Within DFT (r2SCAN), Pt3Ge (R-3, no. 148) is found to have a K_0 of 208 GPa. schafarzikite-type MnSb2O4 was studied in r²SCAN+U, where its K_0 equals 47 GPa. BaInCl (R-3m) was studied in r²SCAN+rVV10, where its K_0 equals 34 GPa. AcCu2Si2 (I4/mmm, no. 139) was studied in DFT (r2SCAN), where its K_0 equals 105 GPa. When ThOS (P4/nmm) is measured, the bulk modulus is 201 GPa. Within r²SCAN+rVV10, thorium oxysulfide (ThOS) (P2_13, no. 198) is found to have a K_0 of 114 GPa. cesium tantalate (CsTaO3) (P2_1/c, no. 14) was studied in r²SCAN+rVV10, where its K_0 equals 48 GPa. LiSrLaTeO6 (Pc, no. 7) was studied in DFT (r2SCAN), where its K_0 equals 88 GPa. Pr6Dy9H4O15F11 (Cm, no. 8) was studied in DFT (r2SCAN), where its K_0 equals 137 GPa.